Crystal  Space group  Theory  Mean interband ε2 from 800 to 2500 nm
monoclinic LaAu₁₁Al  C2/m  r2SCAN meta-GGA  52
orthorhombic CaRuIn₄  Pmma  r2SCAN meta-GGA  22